compound & space group & functional & volume per atom [Å³ per atom] \\
\hline
UPtGa & #189 & hybrid DFT (HSE06) & 19.8 \\
Hf4V4Si3Ge & Amm2 & DFT (r2SCAN) & 16.0 \\
InSn3Bi & #11 & DFT-PBEsol & 27.2 \\
Pb2CdSTe2 & #164 & DFT (r2SCAN) & 29.7 \\